Simulation summary

Crystal, Symmetry, System, Functional, Remark, Result
hexagonal Co6ZrSiGe5, P6mm, at 5 gigapascals, MACE-MPA-0 (machine-learned potential), -, cell volume per atom 12.8 Å³ per atom
trigonal Al3P2As, P3m1, under uniaxial strain of -0.75% in the [0001] direction, GW (G0W0@PBE), -, calculated energy gap 1.98 eV
cubic CuAl3, Pm-3m, -, PBEsol, -, density of states N(E) averaged over approximately EF ± 0.2 eV 0.352 states/eV per atom; polycrystalline shear modulus in the Voigt-Reuss-Hill approximation 39.45 GPa; modulus of elasticity (Hill average) 104.6 GPa; relative energy vs. the P-3m1 polymorph -9.08 meV per atom; Poisson's ratio νH in the Hill approximation 0.326; polycrystalline longitudinal elastic wave velocity vl 6.133 km/s
wolframite-type ScTaO4, P2/c, -3% biaxial strain in the (001) plane, PBEsol, -, a-axis length 4.653 Å; cell parameter along the b axis 5.500 Å; c lattice constant 5.223 Å; mass per unit volume 7.206 g cm⁻³; mean nearest-neighbour distance 1.941 Å; smallest first-neighbour distance of scandium 2.047 Å
rhombohedral PtNi3Al4, R3, under uniaxial strain of +1% in the [0001] direction, PET-OMAD-S (machine-learned potential), -, energy relative to the unstrained structure 0.676 meV per atom; uniaxial stress (tension positive) 1.744 GPa
trigonal ordered Si0.5Ge0.25Sn0.25, P3m1, -, PBEsol, -, density of states N(E) averaged over approximately EF ± 0.2 eV 0.039 states/eV per atom
monoclinic Ru2Co2NiSi10, Cm, -, MACE-MPA-0 (machine-learned potential), -, formation energy per atom -0.40 eV per atom
L12 Pt3Zn, Pm-3m, "+3% uniaxial strain along [001], other dimensions held", PBEsol, -, density of states N(E) averaged over approximately EF ± 0.2 eV 0.945 states/eV per atom; energy relative to the unstrained structure 11.82 meV per atom; uniaxial stress (tension positive) 8.602 GPa
trigonal Mg3P2, P-3m1, -, LDA (VWN), -, conduction-band effective mass 0.33 m_0
trigonal W2SSe2Te, P3m1, -, vdW-DF-C09, -, calculated lowest direct band-gap energy E_dir 0.836 eV
monoclinic Cu6SbAsS8, Pm, -1.2% isotropic strain within the (100) plane, PBE, -, cell volume per atom 19.0 Å³ per atom
orthorhombic ordered W0.25Mo0.75Te2, Imm2, at 6 gigapascals, rev-vdW-DF2, doubtful: two programs disagree under rev-vdW-DF2, hole effective mass mh* harmonically averaged over directions 0.733 m_0